First-principles data

rhombohedral LiMoAsS in R3m was studied in AFQMC on cohesion (against r2SCAN+rVV10), where its ΔE<sub>coh</sub> (AFQMC − DFT) equals 0.19 eV atom⁻¹.
monoclinic ZrRu<sub>2</sub>O<sub>7</sub> in P2<sub>1</sub> was studied in r2SCAN+rVV10, where its largest local moment equals 1.12 μ_B and its saturation magnetization equals 0.00 T.
monoclinic Co<sub>2</sub>Fe<sub>6</sub>V<sub>3</sub>O<sub>16</sub>(PO<sub>4</sub>) in C2 was studied in r2SCAN+U, where its largest local moment equals 3.93 μ_B, its saturation magnetization equals 0.00 T and its min(E<sub>non</sub>-FM) − E<sub>FM</sub> equals -73 meV per magnetic atom.
Within r²SCAN, hexagonal Pr<sub>2</sub>Co<sub>12</sub>P<sub>7</sub> in P-6 is found to have a ΔH<sub>f</sub> of -0.65 eV atom⁻¹.
triclinic CuCoScF<sub>7</sub> in P-1 was studied in r2SCAN+U, where its largest local moment equals 2.64 μ_B, its saturation magnetization equals 0.02 T and its min(E<sub>non</sub>-FM) − E<sub>FM</sub> equals -16 meV per magnetic atom.
Within r²SCAN, monoclinic Na<sub>15</sub>CaIn<sub>4</sub>O<sub>9</sub>F<sub>11</sub> in Pm is found to have a ΔH<sub>f</sub> of -2.54 eV atom⁻¹.
Within r2SCAN+U, monoclinic Fe<sub>2</sub>O<sub>3</sub> in C2/m is found to have a largest local moment of 3.96 μ_B, a saturation magnetization of 0.53 T and a min(E<sub>non</sub>-FM) − E<sub>FM</sub> of -271 meV per magnetic atom. In the lab, Fe2O3 (α, corundum, R-3c) shows an ordered moment of 5 μB (for Fe). In the lab, Fe2O3 (γ, maghemite, spinel, Fd-3m) shows a saturation magnetisation of 0.503 T (298 K, approximate, bulk value).
Within r²SCAN, layered perovskite Sr<sub>2</sub>MoO<sub>4</sub> is found to have a G-modulus of 76 GPa and a Young's modulus of 193 GPa.
monoclinic Sr<sub>3</sub>Sc<sub>3</sub>Sb<sub>4</sub> in P2<sub>1</sub>/m was studied in r²SCAN, where its ΔH<sub>f</sub> equals -1.00 eV atom⁻¹.
Ta8Mn7In5 in Pmmm was studied in PBEsol+DMFT at 600 K with a fixed double counting, paramagnetic, where its paramagnetic DMFT band gap equals 0.0 eV, its DMFT quasiparticle mass enhancement m*/m<sub>b</sub> equals 1.12, its linear specific-heat coefficient γ (DMFT, per f.u.) equals 20.7 mJ/(mol K²), its highest DMFT-calculated instantaneous local moment along the quantization axis equals 1.76 μ_B and its DMFT persistent local moment equals 0.12 μ_B.
rhombohedral MoFe<sub>4</sub>Ir<sub>7</sub> in R3m was studied in r²SCAN, where its net magnetic moment μ equals 0.00 Bohr magnetons per atom.
Within r²SCAN, orthorhombic Mg<sub>2</sub>GeO<sub>4</sub> in Imma is found to have a ΔH<sub>f</sub> of -2.57 eV atom⁻¹.